Q: What does r2SCAN give for an In atom (bonded to 6 O; 3.95 Å from the defect) at an O vacancy holding one H (charge +1; as H on metal; the missing O was bonded to 2 Ga and 1 Zn; nearest metals Ga at 1.8 Å, Zn at 1.8 Å, Ga at 2.9 Å, Zn at 3.8 Å and Ga at 3.9 Å) in amorphous InGaZnO4 (remark: such values missed their lab check, which had only other elements; a learned potential made the glass)?
A: The ¹¹⁵In quadrupolar coupling constant C_Q is -257 MHz and the asymmetry parameter η of the electric field gradient tensor is 0.73.